Computed values

## bare Mo(110), surface Mo atom (bonded to 10 Mo, and to C of the adsorbate; level with the adsorbate-free surface's top heavy atom) beside the adsorbed product of the step Me* → CH2* + H* (earlier: Me is adsorbed alone), coverage 0.89 per nm²
r²SCAN ΔSCF on r²SCAN+rVV10 geometries results
remark: the product may have lower forms
binding energy of the Mo 3d5/2 photoemission line (zero at the Fermi level, calibrated using one measured line): 227.82 eV
binding energy offset of the molybdenum 3d5/2 photoemission peak from the substrate's own peak: -0.07 eV
Mo 3d5/2 core-level shift excluding final-state screening, relative to the same line of the substrate: 0.03 eV
core-hole screening contribution to the Mo 3d5/2 BE shift relative to the substrate signal: -0.10 eV